Relaxed structures from a DFT study of a free-standing (101) film of 6 cation layers cut from tetragonal (P42/nmc) Hf0.5Zr0.5O2; indexed on a 3.6 × 3.6 × 5.2 Å cell, Hf and Zr in alternate planes, with 2 H2O taken up on each face per 45 Å² cell

They can include metastable forms, forms that only their symmetry keeps from distorting, and reference structures, such as a clean host or a free molecule. Many lattices were held, and may come from another functional. Learned potentials proposed many of the starting structures, and made any amorphous part.

A film (8 H, 12 Hf, 52 O and 12 Zr atoms), relaxed in r2SCAN+rVV10:
84
Lattice="7.1594 0 0 3.5797 6.2971 0 0 0 34" pbc="T T F"
H 1.789 2.312 7.007
H 5.369 2.322 7.012
O 1.79 1.435 7.396
O 5.37 1.44 7.393
H 3.571 0.065 7.646
H 7.164 0.065 7.645
O 3.577 6.173 8.593
O 7.16 6.174 8.594
O 5.37 3.634 9.001
O 8.95 3.632 9.002
Zr 1.791 1.346 9.399
Zr 5.37 1.345 9.394
Hf 3.58 4.369 9.698
Hf 7.161 4.369 9.699
O 3.581 2.147 10.099
O 7.159 2.146 10.101
O 5.367 5.79 10.473
O 8.947 5.79 10.471
O 3.575 4.288 11.692
O 7.16 4.288 11.691
O 1.793 1.633 12.019
O 5.368 1.632 12.021
Zr 5.37 5.65 12.533
Zr 8.952 5.647 12.532
Hf 3.581 2.427 12.625
Hf 7.16 2.424 12.625
O 7.161 0.181 13.148
O 3.581 0.175 13.161
O 5.367 3.776 13.469
O 8.944 3.774 13.475
O 3.577 2.301 14.654
O 7.148 2.3 14.657
O 5.367 5.921 14.961
O 8.958 5.92 14.957
Zr 5.381 3.615 15.521
Zr 8.953 3.622 15.529
Hf 3.586 0.437 15.553
Hf 7.161 0.441 15.574
O 3.588 4.462 16.133
O 7.165 4.48 16.119
O 1.772 1.744 16.428
O 5.36 1.741 16.432
O 3.569 0.296 17.604
O 7.121 0.279 17.617
O 5.398 3.878 17.904
O 8.946 3.911 17.928
Zr 1.832 1.578 18.483
Zr 5.378 1.593 18.492
Hf 3.613 4.706 18.501
Hf 7.16 4.743 18.526
O 7.19 2.413 19.11
O 3.599 2.475 19.057
O 5.36 6.012 19.365
O 8.863 6.025 19.421
O 3.602 4.604 20.54
O 6.981 4.52 20.572
O 1.874 1.785 20.837
O 5.369 1.91 20.924
Hf 7.268 2.659 21.366
Hf 3.58 2.746 21.533
Zr 5.402 5.85 21.462
Zr 9.031 5.895 21.461
O 7.199 0.505 22.057
O 3.644 0.278 22.152
O 8.96 3.988 22.188
O 5.06 4.057 22.49
O 7.187 2.715 23.397
O 3.166 2.353 23.504
O 9.153 5.957 23.871
O 5.305 6.223 24.031
Zr 8.987 3.835 24.318
Hf 7.139 0.944 24.386
Hf 3.739 0.55 24.454
Zr 5.418 3.885 24.465
O 5.341 1.918 25.013
O 7.19 4.767 24.987
O 3.593 4.222 25.327
O 8.322 2.287 25.595
H 1.913 1.836 26.086
H 3.54 5.377 26.167
O 7.033 0.091 26.425
O 3.151 0.916 26.376
H 3.81 1.393 26.889
H 0.61 0.345 26.993

A film (8 H, 12 Hf, 52 O and 12 Zr atoms), relaxed in r2SCAN+rVV10:
84
Lattice="7.1594 0 0 3.5797 6.2971 0 0 0 34.1" pbc="T T F"
H 1.776 2.319 6.993
H 5.356 2.315 6.985
O 1.779 1.439 7.376
O 5.361 1.436 7.372
H 3.569 0.065 7.626
H 7.146 0.066 7.626
O 3.568 6.174 8.574
O 7.149 6.174 8.574
O 5.361 3.633 8.98
O 8.94 3.634 8.983
Zr 1.782 1.346 9.378
Zr 5.362 1.346 9.374
Hf 3.572 4.369 9.678
Hf 7.15 4.37 9.679
O 3.572 2.148 10.077
O 7.15 2.146 10.082
O 5.358 5.79 10.451
O 8.937 5.791 10.453
O 3.572 4.289 11.672
O 7.147 4.288 11.672
O 1.782 1.632 11.998
O 5.356 1.633 12.002
Zr 5.357 5.646 12.512
Zr 8.939 5.65 12.512
Hf 3.569 2.427 12.605
Hf 7.149 2.423 12.603
O 3.567 0.175 13.142
O 7.148 0.182 13.127
O 8.941 3.776 13.448
O 5.361 3.775 13.455
O 3.57 2.301 14.634
O 7.159 2.301 14.634
O 5.348 5.921 14.937
O 8.941 5.922 14.94
Hf 3.563 0.436 15.532
Zr 5.353 3.624 15.509
Zr 8.926 3.616 15.5
Hf 7.146 0.444 15.552
O 3.558 4.462 16.117
O 7.142 4.482 16.094
O 1.785 1.743 16.411
O 5.374 1.744 16.406
O 3.576 0.295 17.583
O 7.185 0.281 17.595
O 5.362 3.91 17.906
O 8.907 3.878 17.886
Zr 1.767 1.596 18.47
Zr 5.316 1.581 18.46
Hf 3.535 4.707 18.478
Hf 7.147 4.743 18.509
O 3.548 2.476 19.031
O 7.114 2.412 19.096
O 8.949 6.016 19.342
O 5.435 6.021 19.395
O 3.54 4.595 20.521
O 7.33 4.521 20.55
O 5.265 1.789 20.819
O 1.783 1.912 20.892
Hf 7.041 2.652 21.355
Zr 5.266 5.902 21.43
Zr 8.902 5.861 21.439
Hf 3.563 2.744 21.503
O 7.108 0.509 21.984
O 3.493 0.292 22.136
O 5.363 3.988 22.153
O 9.212 4.042 22.455
O 7.092 2.7 23.404
O 3.974 2.384 23.491
O 5.128 5.933 23.86
O 9.003 6.212 23.984
Zr 5.355 3.823 24.262
Hf 3.395 0.562 24.419
Zr 8.837 3.886 24.411
Hf 7.158 0.921 24.486
O 1.819 1.936 24.95
O 7.111 4.774 24.956
O 3.538 4.173 25.37
O 5.956 2.311 25.604
H 3.599 5.008 25.977
H 5.214 1.851 26.101
O 3.956 0.927 26.335
O 0.165 0.101 26.358
H 3.284 1.389 26.845
H 6.874 0.478 27.115

A film (8 H, 12 Hf, 52 O and 12 Zr atoms), relaxed in r2SCAN+rVV10:
84
Lattice="7.1594 0 0 3.5797 6.2971 0 0 0 34" pbc="T T F"
H 1.784 2.322 6.976
H 5.366 2.321 6.975
O 1.789 1.443 7.361
O 5.372 1.442 7.361
H 3.579 0.067 7.612
H 7.158 0.068 7.613
O 3.578 6.177 8.561
O 7.157 6.177 8.56
O 5.371 3.637 8.971
O 8.949 3.637 8.97
Zr 1.791 1.351 9.362
Zr 5.371 1.351 9.363
Hf 3.581 4.372 9.667
Hf 7.16 4.374 9.668
O 7.16 2.149 10.071
O 3.58 2.151 10.063
O 5.369 5.796 10.44
O 8.946 5.796 10.44
O 3.578 4.292 11.659
O 7.158 4.293 11.661
O 1.793 1.638 11.991
O 5.367 1.638 11.991
Zr 5.37 5.657 12.499
Zr 8.949 5.657 12.499
Hf 3.58 2.432 12.6
Hf 7.16 2.428 12.591
O 3.58 0.181 13.127
O 7.159 0.186 13.117
O 5.365 3.784 13.441
O 8.95 3.784 13.44
O 3.578 2.305 14.628
O 7.158 2.306 14.622
O 5.363 5.93 14.934
O 8.954 5.93 14.934
Hf 3.579 0.44 15.541
Hf 7.159 0.452 15.544
Zr 5.37 3.633 15.489
Zr 8.946 3.633 15.489
O 3.578 4.472 16.112
O 7.158 4.484 16.08
O 1.783 1.758 16.403
O 5.373 1.758 16.403
O 3.578 0.292 17.581
O 7.158 0.295 17.588
O 5.38 3.911 17.895
O 8.936 3.911 17.895
Zr 1.788 1.621 18.453
Zr 5.368 1.621 18.453
Hf 3.578 4.722 18.48
Hf 7.158 4.738 18.52
O 3.578 2.473 19.023
O 7.158 2.447 19.082
O 5.384 6.04 19.36
O 8.932 6.04 19.36
O 3.579 4.562 20.532
O 7.158 4.566 20.564
O 1.83 1.911 20.873
O 5.325 1.911 20.873
Zr 5.361 5.925 21.394
Zr 8.953 5.925 21.395
Hf 3.578 2.75 21.502
Hf 7.158 2.675 21.498
O 7.157 0.491 21.825
O 3.577 0.408 22.102
O 5.338 4.052 22.339
O 8.978 4.052 22.339
O 7.158 2.534 23.529
O 3.578 2.557 23.585
O 5.283 6.262 23.904
O 9.032 6.263 23.903
Zr 5.354 3.978 24.343
Zr 8.96 3.977 24.343
Hf 3.578 0.638 24.403
Hf 7.157 0.773 24.813
O 7.157 4.813 24.912
O 3.577 4.708 25.086
O 1.563 2.239 25.503
O 5.592 2.239 25.502
H 2.01 1.953 26.317
H 5.147 1.954 26.318
O 3.577 0.848 26.42
O 7.157 0.476 26.776
H 3.575 0.104 27.023
H 3.576 5.845 27.025

A film (8 H, 12 Hf, 52 O and 12 Zr atoms), relaxed in r2SCAN+rVV10:
84
Lattice="7.1594 0 0 3.5797 6.2971 0 0 0 34.4" pbc="T T F"
H 1.809 2.325 6.997
H 5.385 2.328 6.995
O 1.805 1.446 7.383
O 5.381 1.448 7.379
H 3.589 0.074 7.634
H 7.175 0.073 7.632
O 3.593 6.183 8.581
O 7.175 6.183 8.583
O 5.38 3.643 8.988
O 8.962 3.642 8.99
Zr 1.802 1.356 9.385
Zr 5.381 1.355 9.38
Hf 3.591 4.379 9.687
Hf 7.171 4.376 9.686
O 3.592 2.155 10.091
O 7.17 2.156 10.083
O 5.382 5.8 10.459
O 8.965 5.8 10.458
O 3.594 4.298 11.68
O 7.173 4.297 11.678
O 1.799 1.643 12.007
O 5.384 1.642 12.01
Zr 5.381 5.66 12.517
Zr 8.96 5.661 12.517
Hf 3.591 2.432 12.609
Hf 7.171 2.436 12.618
O 3.591 0.19 13.135
O 7.172 0.186 13.145
O 5.387 3.787 13.459
O 8.959 3.787 13.458
O 3.594 2.31 14.639
O 7.174 2.309 14.646
O 5.389 5.934 14.952
O 8.956 5.934 14.951
Zr 5.381 3.635 15.508
Zr 8.965 3.636 15.507
Hf 7.172 0.444 15.558
Hf 3.593 0.456 15.56
O 3.593 4.487 16.096
O 7.173 4.474 16.132
O 1.81 1.761 16.42
O 5.379 1.761 16.42
O 3.595 0.298 17.604
O 7.175 0.294 17.599
O 5.37 3.913 17.911
O 8.975 3.913 17.912
Zr 1.801 1.624 18.471
Zr 5.381 1.624 18.471
Hf 3.593 4.74 18.539
Hf 7.172 4.725 18.494
O 7.171 2.478 19.039
O 3.592 2.449 19.099
O 5.371 6.041 19.376
O 8.98 6.041 19.377
O 3.597 4.567 20.582
O 7.176 4.564 20.551
O 1.754 1.914 20.892
O 5.429 1.916 20.894
Zr 5.392 5.923 21.409
Zr 8.947 5.921 21.409
Hf 3.59 2.674 21.523
Hf 7.172 2.758 21.523
O 3.59 0.499 21.816
O 7.17 0.404 22.118
O 5.419 4.056 22.363
O 8.938 4.052 22.361
O 3.603 2.525 23.551
O 7.18 2.555 23.617
O 5.474 6.287 23.91
O 8.862 6.279 23.904
Hf 7.164 0.615 24.356
Zr 5.398 3.982 24.372
Zr 8.938 3.983 24.373
Hf 3.59 0.785 24.857
O 3.59 4.83 24.921
O 7.168 4.725 25.064
O 2.083 2.293 25.573
O 5.129 2.272 25.561
H 5.728 1.949 26.264
H 1.464 1.951 26.251
O 7.189 0.937 26.386
O 3.591 0.375 26.793
H 7.219 0.202 27.002
H 3.589 1.115 27.405
